We ran r2SCAN+rVV10 on SrLaCuTe2S in Cmcm and found that its conduction-band effective mass is 0.56 mₑ. When KP4N7 in Pmn21 is calculated with r2SCAN meta-GGA, the conduction-band effective mass is 1.10 mₑ. When Ni15O16 in R-3m is calculated with r2SCAN+U, the conduction-band effective mass is 3.40 mₑ. We ran r2SCAN+rVV10 on In6Cs2Ge3Te14 in P-3m1 and found that its conduction-band effective mass is 0.31 mₑ.